We ran r2SCAN molecular dynamics on one impact of a neutral 25 eV Ar atom on α-cristobalite SiO$_{2}$(101), 4.9 ≡Si–OH per nm² (θ$_{i}$ = 0°, b = 0.60 Å from H at +0.1 Å and 1.31 Å from O at −0.3 Å relative to the top, T$_{slab}$ = 0 K) (remark: not checked against measurements; one trajectory, not a mean) and found that its relaxed depth of the Ar that stays (below the host's highest atom, negative above it) is 3.3 Å, its distance from the Ar that stays to the nearest O atom (after relaxing) is 2.59 Å, its number of the slab's bonds left broken (between the atoms that remain, after relaxing) is 0.00 and its number of new bonds in the slab (between the atoms that remain, after relaxing) is 0.00.